At the HSE06 with spin–orbit coupling level, positive charge carriers (holes) in AgHfO5V (space group C2/c) (remark: The holes are so heavy that they may hop rather than move in bands, which the calculation assumes) shows a S at carrier concentration 1e+18 cm⁻³ and T = 600 K of 798 μV K⁻¹, a S at carrier concentration 1e+19 cm⁻³ and T = 600 K of 600 μV K⁻¹, a S at carrier concentration 1e+20 cm⁻³ and T = 600 K of 401 μV K⁻¹ and a S at carrier concentration 1e+21 cm⁻³ and T = 600 K of 200 μV K⁻¹.

According to r2SCAN with spin–orbit coupling, positive charge carriers (holes) in brannerite cadmium metavanadate has a S at carrier concentration 1e+18 cm⁻³ and T = 600 K of 722 μV K⁻¹, a S at carrier concentration 1e+19 cm⁻³ and T = 600 K of 524 μV K⁻¹, a S at carrier concentration 1e+20 cm⁻³ and T = 600 K of 329 μV K⁻¹ and a S at carrier concentration 1e+21 cm⁻³ and T = 600 K of 153 μV K⁻¹.

According to r2SCAN with spin–orbit coupling, positive charge carriers (holes) in La3Mg2O14Sb3 (space group R-3m) has a S at carrier concentration 1e+18 cm⁻³ and T = 600 K of 800 μV K⁻¹, a S at carrier concentration 1e+19 cm⁻³ and T = 600 K of 602 μV K⁻¹, a S at carrier concentration 1e+20 cm⁻³ and T = 600 K of 405 μV K⁻¹ and a S at carrier concentration 1e+21 cm⁻³ and T = 600 K of 218 μV K⁻¹.

According to HSE06 with spin–orbit coupling, positive charge carriers (holes) in F4O5Sr3Ti2 (space group I4/mmm) has a S at carrier concentration 1e+18 cm⁻³ and T = 600 K of 669 μV K⁻¹, a S at carrier concentration 1e+19 cm⁻³ and T = 600 K of 471 μV K⁻¹, a S at carrier concentration 1e+20 cm⁻³ and T = 600 K of 274 μV K⁻¹ and a S at carrier concentration 1e+21 cm⁻³ and T = 600 K of 92 μV K⁻¹.